DFT results

When InSbTe2 in R-3m is calculated with r2SCAN+rVV10, the elongation of the crystal's equilibrium form is 1, the ECS flatness is 1.06, the area fraction of the dominant facet family in the Wulff shape is 27 %, the mean specific surface energy of the Wulff polyhedron is 0.379 J m⁻², the formation energy at a particle size of 5 nm is -0.108 eV/atom and the Wulff shape sphericity Ψ is 0.96. When Sc3GeTe2 in Fddd is calculated with r2SCAN+rVV10, the elongation of the crystal's equilibrium form is 1.01, the ECS flatness is 1.01, the area fraction of the dominant facet family in the Wulff shape is 66 %, the mean specific surface energy of the Wulff polyhedron is 0.73 J m⁻², the formation energy at a particle size of 5 nm is -1.123 eV/atom and the Wulff shape sphericity Ψ is 0.81. When CuMg2InS4 in I-42m is calculated with r2SCAN+rVV10, the elongation of the crystal's equilibrium form is 1.09, the ECS flatness is 1, the area fraction of the dominant facet family in the Wulff shape is 51 %, the mean specific surface energy of the Wulff polyhedron is 0.75 J m⁻², the formation energy at a particle size of 5 nm is -0.991 eV/atom and the Wulff shape sphericity Ψ is 0.925. When Nb8W in I4/mmm is calculated with DFT-r2SCAN, the elongation of the crystal's equilibrium form is 1.05, the ECS flatness is 1, the mean specific surface energy of the Wulff polyhedron is 2.37 J m⁻², the formation energy at a particle size of 5 nm is 0.324 eV/atom and the Wulff shape sphericity Ψ is 0.95. When Co3Ni in P63/mmc is calculated with DFT-r2SCAN, the elongation of the crystal's equilibrium form is 1, the ECS flatness is 1, the area fraction of the dominant facet family in the Wulff shape is 41 %, the mean specific surface energy of the Wulff polyhedron is 2.52 J m⁻², the formation energy at a particle size of 5 nm is 0.190 eV/atom and the Wulff shape sphericity Ψ is 0.95. When La5Sn3 in P63/mcm is calculated with r2SCAN+rVV10, the elongation of the crystal's equilibrium form is 1, the ECS flatness is 1.1, the area fraction of the dominant facet family in the Wulff shape is 35 %, the mean specific surface energy of the Wulff polyhedron is 0.979 J m⁻², the formation energy at a particle size of 5 nm is -0.580 eV/atom and the Wulff shape sphericity Ψ is 0.96. When Li5Mg in Amm2 is calculated with r2SCAN+rVV10, the elongation of the crystal's equilibrium form is 1.02, the ECS flatness is 1.008, the area fraction of the dominant facet family in the Wulff shape is 37 %, the mean specific surface energy of the Wulff polyhedron is 0.61 J m⁻², the formation energy at a particle size of 5 nm is 0.088 eV/atom and the Wulff shape sphericity Ψ is 0.95. When Sc3SeS2 in Immm is calculated with r2SCAN+rVV10, the elongation of the crystal's equilibrium form is 1, the ECS flatness is 1.03, the mean specific surface energy of the Wulff polyhedron is 0.699 J m⁻², the formation energy at a particle size of 5 nm is -1.919 eV/atom and the Wulff shape sphericity Ψ is 0.81. When HgZr(AsO4)2 in C2/m is calculated with r2SCAN+rVV10, the elongation of the crystal's equilibrium form is 1.08, the ECS flatness is 1.71, the area fraction of the dominant facet family in the Wulff shape is 28 %, the mean specific surface energy of the Wulff polyhedron is 0.75 J m⁻², the formation energy at a particle size of 5 nm is -1.734 eV/atom and the Wulff shape sphericity Ψ is 0.87. We ran r2SCAN+rVV10 on GdAuTe2 in P-421m and found that its elongation of the crystal's equilibrium form is 1, its ECS flatness is 1.21, its area fraction of the dominant facet family in the Wulff shape is 32 %, its mean specific surface energy of the Wulff polyhedron is 0.53 J m⁻², its formation energy at a particle size of 5 nm is -0.868 eV/atom and its Wulff shape sphericity Ψ is 0.94. We ran DFT-r2SCAN on rock-salt titanium carbide in Fm-3m and found that its elongation of the crystal's equilibrium form is 1, its ECS flatness is 1, its area fraction of the dominant facet family in the Wulff shape is 100 %, its mean specific surface energy of the Wulff polyhedron is 1.785 J m⁻² and its formation energy at a particle size of 5 nm is -0.812 eV/atom. In experiments on it, the mean surface energy is 1.19 J/m² (polycrystal). When Sc10Ge3Sb3 in P-62m is calculated with r2SCAN+rVV10, the elongation of the crystal's equilibrium form is 1, the ECS flatness is 1.168, the area fraction of the dominant facet family in the Wulff shape is 38 %, the mean specific surface energy of the Wulff polyhedron is 1.40 J m⁻², the formation energy at a particle size of 5 nm is -0.711 eV/atom and the Wulff shape sphericity Ψ is 0.95. We ran r2SCAN+rVV10 on SrGa2Se4 in Cccm and found that its elongation of the crystal's equilibrium form is 1.61, its ECS flatness is 1.018, its area fraction of the dominant facet family in the Wulff shape is 52 %, its mean specific surface energy of the Wulff polyhedron is 0.46 J m⁻², its formation energy at a particle size of 5 nm is -1.127 eV/atom and its Wulff shape sphericity Ψ is 0.88. When Ruddlesden–Popper Ba3Zr2O7 is calculated with DFT-r2SCAN, the elongation of the crystal's equilibrium form is 1, the ECS flatness is 1.63, the area fraction of the dominant facet family in the Wulff shape is 44 %, the mean specific surface energy of the Wulff polyhedron is 0.87 J m⁻², the formation energy at a particle size of 5 nm is -3.351 eV/atom and the Wulff shape sphericity Ψ is 0.86. We ran DFT-r2SCAN on CoRu7 in P-6m2 and found that its elongation of the crystal's equilibrium form is 1, its ECS flatness is 1.07, its mean specific surface energy of the Wulff polyhedron is 3.05 J m⁻², its formation energy at a particle size of 5 nm is 0.389 eV/atom and its Wulff shape sphericity Ψ is 0.96. We ran r2SCAN+rVV10 on La5Sb3 in P63/mcm and found that its elongation of the crystal's equilibrium form is 1, its ECS flatness is 1.11, its area fraction of the dominant facet family in the Wulff shape is 30 %, its mean specific surface energy of the Wulff polyhedron is 0.968 J m⁻², its formation energy at a particle size of 5 nm is -0.942 eV/atom and its Wulff shape sphericity Ψ is 0.97. We ran DFT-r2SCAN on Ca6MnN5 in P63/mcm and found that its elongation of the crystal's equilibrium form is 1, its ECS flatness is 1.12, its mean specific surface energy of the Wulff polyhedron is 0.882 J m⁻² and its formation energy at a particle size of 5 nm is -0.899 eV/atom. We ran r2SCAN+rVV10 on MgCdZn2Te4 in I-42m and found that its elongation of the crystal's equilibrium form is 1, its ECS flatness is 1.02, its area fraction of the dominant facet family in the Wulff shape is 63 %, its mean specific surface energy of the Wulff polyhedron is 0.42 J m⁻², its formation energy at a particle size of 5 nm is -0.530 eV/atom and its Wulff shape sphericity Ψ is 0.91. We ran r2SCAN+rVV10 on Pb2Sb2Te5 in P-3m1 and found that its elongation of the crystal's equilibrium form is 1, its ECS flatness is 2.3, its area fraction of the dominant facet family in the Wulff shape is 52 %, its mean specific surface energy of the Wulff polyhedron is 0.28 J m⁻², its formation energy at a particle size of 5 nm is -0.192 eV/atom and its Wulff shape sphericity Ψ is 0.80. When Fe2Co3Ge in P-3m1 is calculated with DFT-r2SCAN, the elongation of the crystal's equilibrium form is 1, the ECS flatness is 1.04, the mean specific surface energy of the Wulff polyhedron is 2.29 J m⁻², the formation energy at a particle size of 5 nm is -0.001 eV/atom and the Wulff shape sphericity Ψ is 0.95. We ran DFT-r2SCAN on TiMo2AlC2 MAX phase and found that its elongation of the crystal's equilibrium form is 1.28, its ECS flatness is 1, its area fraction of the dominant facet family in the Wulff shape is 46 %, its mean specific surface energy of the Wulff polyhedron is 2.25 J m⁻², its formation energy at a particle size of 5 nm is -0.298 eV/atom and its Wulff shape sphericity Ψ is 0.92. When Sc3Ni2Si3 in Cmcm is calculated with DFT-r2SCAN, the elongation of the crystal's equilibrium form is 1.17, the ECS flatness is 1.19, the area fraction of the dominant facet family in the Wulff shape is 23 %, the mean specific surface energy of the Wulff polyhedron is 1.67 J m⁻², the formation energy at a particle size of 5 nm is -0.694 eV/atom and the Wulff shape sphericity Ψ is 0.93. We ran DFT-r2SCAN on PuCu4Ga in Cmmm and found that its elongation of the crystal's equilibrium form is 1.09, its ECS flatness is 1.14, its mean specific surface energy of the Wulff polyhedron is 1.391 J m⁻² and its formation energy at a particle size of 5 nm is -0.027 eV/atom. When Lu2FeC4 in Ibam is calculated with r2SCAN+rVV10, the elongation of the crystal's equilibrium form is 1.42, the ECS flatness is 1.26, the area fraction of the dominant facet family in the Wulff shape is 32 %, the mean specific surface energy of the Wulff polyhedron is 1.77 J m⁻² and the formation energy at a particle size of 5 nm is -0.194 eV/atom. We ran r2SCAN+rVV10 on SrIn3 in P63/mmc and found that its elongation of the crystal's equilibrium form is 1.1, its ECS flatness is 1, its area fraction of the dominant facet family in the Wulff shape is 39 %, its mean specific surface energy of the Wulff polyhedron is 0.684 J m⁻², its formation energy at a particle size of 5 nm is -0.284 eV/atom and its Wulff shape sphericity Ψ is 0.95. We ran DFT-r2SCAN on ZrTi3 in P63/mmc and found that its elongation of the crystal's equilibrium form is 1.05, its ECS flatness is 1, its area fraction of the dominant facet family in the Wulff shape is 29.8 %, its mean specific surface energy of the Wulff polyhedron is 2.01 J m⁻², its formation energy at a particle size of 5 nm is 0.337 eV/atom and its Wulff shape sphericity Ψ is 0.97. When V5Mo4Al in P4/mmm is calculated with DFT-r2SCAN, the elongation of the crystal's equilibrium form is 1, the ECS flatness is 1.23, the mean specific surface energy of the Wulff polyhedron is 2.609 J m⁻², the formation energy at a particle size of 5 nm is 0.142 eV/atom and the Wulff shape sphericity Ψ is 0.93. When β-copper pyrovanadate is calculated with DFT-r2SCAN, the elongation of the crystal's equilibrium form is 1.1, the ECS flatness is 1.18, the area fraction of the dominant facet family in the Wulff shape is 29 %, the mean specific surface energy of the Wulff polyhedron is 0.58 J m⁻², the formation energy at a particle size of 5 nm is -1.825 eV/atom and the Wulff shape sphericity Ψ is 0.92. We ran r2SCAN+rVV10 on Ca3Bi2O in Cmcm and found that its elongation of the crystal's equilibrium form is 1.08, its ECS flatness is 1.13, its area fraction of the dominant facet family in the Wulff shape is 26 %, its mean specific surface energy of the Wulff polyhedron is 0.721 J m⁻², its formation energy at a particle size of 5 nm is -1.543 eV/atom and its Wulff shape sphericity Ψ is 0.94. When orthorhombic dimolybdenum carbide is calculated with DFT-r2SCAN, the elongation of the crystal's equilibrium form is 1.04, the ECS flatness is 1.045, the area fraction of the dominant facet family in the Wulff shape is 33 %, the mean specific surface energy of the Wulff polyhedron is 2.82 J m⁻², the formation energy at a particle size of 5 nm is 0.143 eV/atom and the Wulff shape sphericity Ψ is 0.95. When Ga8Ge in Fmmm is calculated with r2SCAN+rVV10 (remark: with most of the surface rearranged), the elongation of the crystal's equilibrium form is 1.03, the ECS flatness is 1.097, the area fraction of the dominant facet family in the Wulff shape is 25 %, the mean specific surface energy of the Wulff polyhedron is 0.66 J m⁻², the formation energy at a particle size of 5 nm is 0.215 eV/atom and the Wulff shape sphericity Ψ is 0.95. We ran DFT-r2SCAN on Zr2Ti2C3 in C2/m and found that its elongation of the crystal's equilibrium form is 1.01, its ECS flatness is 1.07, its area fraction of the dominant facet family in the Wulff shape is 61 %, its mean specific surface energy of the Wulff polyhedron is 1.966 J m⁻², its formation energy at a particle size of 5 nm is -0.691 eV/atom and its Wulff shape sphericity Ψ is 0.84.